compound; space group; system; method; remark; result
MgCdZn2Te4; Pm; As substituting for Te (next to 1 Cd, 2 Mg and 1 Zn), As doping level: 6.25%; HSE06; doubtful: the moment doesn't fit the electron count, so bands are partly filled on this k-mesh; computed energy of the lowest unoccupied state relative to the highest occupied state 0.000 eV
Co3NiAs3S5; R3; Cr substituting for Co, substitution level 1/6; LDA; -; electronic DOS in a window of about ±0.4 eV centered on the Fermi energy 0.440 states/eV per atom
Y8IrZn2; P-1; neutral Zn vacancy, 33-atom cell, from the pure elements; BEEF-vdW; doubtful: it includes the strain energy of another functional's geometry; formation enthalpy 1.36 eV
Ti2VIr; Fm-3m; -; MACE-MPA-0 (machine-learned potential); -; average volume per atom 14.6 Å3/atom